Simulation summary

Formula; Space group; Method; Lattice constant a [angstrom]; Cell length c [angstrom]; Calculated density [g/cm^3]; Mean nearest-neighbour distance [angstrom]
ZnCuSn2O6; R3; r²SCAN; 5.303; 14.03; 6.741; 2.039